| compound | system | theory | remark | result |
|---|---|---|---|---|
| dimerized Si(100) (2×1) fully covered by NH$_2$/H pairs, one per dimer, with the NH$_2$ groups in line along one side of the row | Al atom (bonded to 3 Cl, and to N of the surface) of intact adsorbed AlCl3, adsorbed at an areal density of 0.85/nm² | r2SCAN on r2SCAN+rVV10 geometries | - | Bader atomic charge q(Al) in the electronic ground state 2.39 e; Bader charge of Al with the core hole (hole charge included) 2.60 e; extra electrons in the adsorbate's Bader volumes with the core hole relative to the ground state (overestimate of charge transfer) 0.21 |
| ion-pair production in the gas phase (e + BOF → BO⁺ + F⁻ + e) | - | CCSD(T)//ωB97X-D3(BJ) | not checked against measurements | 0 K thermochemical limit for the reaction 16.52 eV |
| pristine W(110) | reaction MoCp2H2 → C10H11Mo* + H* (by C-H scission; MoCp2H2 = bis(cyclopentadienyl)dihydridomolybdenum) at a full inhibitor layer of acetic acid (bound by AcOH → C2H3O2* + ½ H2; 7.4 per nm²), less one molecule per cell,, A = 1.48 nm² per cell | r2SCAN+rVV10 | not checked against measurements; a product has no bond to the surface, and might desorb | energy of the adsorbed products relative to the separated reactants 1.21 eV |
| vitreous InGaZnO$_4$ | reaction Zn-O + HF → Zn-F + H-O of one molecule with one Zn-O bond, at one 2 Å bond picked for a low transition state, with the attacked Zn bonded to 4 O, and the leaving O to 1 Ga, 2 Zn and 1 In at angles of 111°, 120° and 122° to the bond | r2SCAN+rVV10 | a learned potential made the glass; other bonds change too; the molecule falls apart with no barrier | ΔZPE of reaction (vs. free molecule + bare glass) 0.09 eV |
| self-trapped holes (a peroxide at charge +2) in amorphous In-Zn oxide (In:Zn = 1:3) | charge +2, as a peroxide ion, with O bonded to Zn at 2.04 Å, Zn at 2.07 Å, In at 2.56 Å, and O bonded to Zn at 1.95 Å, Zn at 2.19 Å, In at 2.32 Å | DFT (r2SCAN) | a learned potential made the glass; the holes would rather be in the valence band | d_O–O 1.493 angstrom; highest defect-mode frequency in the harmonic, fixed-host approximation 821 1/cm; Bader charge averaged over those O atoms -0.70 e |
| gaseous RhS | name: rhodium monosulfide | ωB97X-D3(BJ) | - | net Hirshfeld charge on the Rh atom 0.24 e; net Hirshfeld charge on the S atom -0.24 e; Rh Hirshfeld spin population 1.89; S Hirshfeld spin population 1.11 |
| short-circuited WSi$_2$/o-Hf$_{0.5}$Zr$_{0.5}$O$_2$/WSi$_2$ heterostructure (polar Pca2_1 phase, Si-terminated electrodes, all layers (001)-oriented) | 8 cation planes thick, ordered alloy, tetragonal WSi2 strained to fit the film, abrupt single-domain model, polarization counted from cubic fluorite, polarized from bottom to top, with one O moved from the film's outermost layer into the electrode at the top interface, one per 53 Å², neutral cell | RPBE on r2SCAN+rVV10 geometries | not checked against measurements; an unfinished lab check has two electrodes in the wrong order | E(O moved into electrode) − E(O on its original site) 4.33 eV |
| clean Si-Co-Si trilayer-terminated CoSi$_2$(111) | N atom (in C6H18N3Sn; bonded to 2 C and Sn) of reacted Sn(NMe2)4 (split into C6H18N3Sn (on Co and Si) and C2H6N (on Si)), adsorbed at an areal density of 0.91/nm² | r2SCAN ΔSCF on r2SCAN+rVV10 geometries | its lab check passed, but had no case like this; other products may be lower; the hole is probably overscreened in this small cell | N 1s BE (vs. E$_F$, one-point calibration to experiment) 398.23 eV |
| free-standing (001) slab of tetragonal (P42/nmc) ZrO$_2$ with 4 cation layers | bare slab, Miller indices for a 3.6 × 3.6 × 5.2 Å cell | r2SCAN on r2SCAN+rVV10 geometries | not checked against measurements | surface energy σ (mean of both faces) 1.37 J m⁻²; energy above the bulk monoclinic (P21/c) polymorph 632.3 meV per cation; bulk energy difference ΔE, parent phase minus monoclinic (P21/c) phase 79.8 meV per cation; magnitude of the vacuum-level offset between the two faces 0.00 eV |
| gas-phase dissociative ionization e⁻ + GaMe2(vinyl) → GaMe2⁺ + C2H3 + 2 e⁻ | - | PBE0-D3(BJ)//ωB97X-D3(BJ) | not checked against measurements | 0 K thermochemical limit for the reaction 9.40 eV |
| amorphous Si3N4 with 4.3 NH2 and 4.3 NH per nm² | reaction [C2F3O2]* + Ru(EtCp)2 → EtCp* + [C2F3O2]Ru(EtCp) (Ru(EtCp)2 = bis(ethylcyclopentadienyl)ruthenium) at a full inhibitor layer of CF3COOH (bound by CF3COOH + NH2* → C2O2F3* + NH3; 3.4 per nm²), less one molecule per cell,, 1.16 nm² cell, gas at 10 Pa | transition-state theory on r2SCAN+rVV10 | not checked against measurements; from a constrained structure, not a true saddle; its edge-sharing tetrahedra may be unusually reactive; one patch of a glass that a learned potential made; the slab has a lower form; with estimated vibrations | log₁₀ of the Arrhenius prefactor for the surface reaction starting from the adsorbed state, in s⁻¹, at 250 °C 12.9; log10 of the first-order rate constant for reaction of the adsorbed species, in s⁻¹, at 250 °C -34.9 |
| one Pt dopant at a first-layer Rh lattice site of the Rh(110) slab | - | BEEF-vdW on rescaled rev-vdW-DF2 geometries | the same calculation in rev-vdW-DF2 missed its lab check on pure metals; run without spin, though it may be magnetic | Pt_Rh defect formation energy with chemical potentials from solid Pt and solid Rh -0.33 eV; segregation energy E$_{seg}$ with respect to the same type of site at a depth of 5.2 Å (negative if this site is favoured) -0.31 eV |
| surface decomposition of NH$_2$* to NH* + H* on the Al termination of θ-CuAl$_2$(001) | - | rev-vdW-DF2 | this method missed its lab check | reaction barrier measured from the adsorbed reactant 1.21 eV |
| non-crystalline In–Ga–Zn oxide with [In]:[Ga]:[Zn] = 4:1:1 | In atom (with a share of the trapped electrons; neighbours O at 2.13, 2.18 and 2.21 Å; nearest metal In at 2.74 Å; 2.69 Å from the defect) at interstitial H (charge -1; as a hydroxyl; nearest metals Ga at 2.5 Å, In at 2.6 Å, In at 2.7 Å, Ga at 2.8 Å and In at 3.1 Å) | DFT (r2SCAN) | a learned potential made the glass; metals trap two of the electrons, and in HSE06 such forms are almost never as stable as charge +1; includes a lasting rearrangement of the glass | increase in s-electron count within the atomic sphere relative to the same atom without the defect 0.17 |
| 4H-carborundum | $\mathrm{C_{i}}$-$\mathrm{P_{Si}}$ pair, 4H polytype, charge 0, Cs symmetry, local vibrational mode: the 4th highest of 4, mostly of atoms other than the defect's C and P, in a phonon gap | DFT (r2SCAN) | its lab check passed, but had no case like this | Δω$_{harm}$ (¹²C→¹³C at defect C) -0.7 1/cm |
| SiO$_2$(101) (α-cristobalite, single SiOH: 4.9 nm⁻²) | O atom (in C2H8NOSi; bonded to H and Si; accepting an H bond from O, donating an H bond to O) of the adsorbed product of the step O-SiH(NMe2)2* + H2O → O-SiH(NMe2)(OH)* + HNMe2 (earlier: SiH(NMe2)3 binds at O-H and loses NMe2 as HNMe2), adsorbed at an areal density of 0.61/nm² | PBEsol ΔSCF on r2SCAN+rVV10 geometries | not checked against measurements; the product may have lower forms | O 1s CLS relative to O coordinated to 2 H in an isolated H$_2$O molecule -1.56 eV |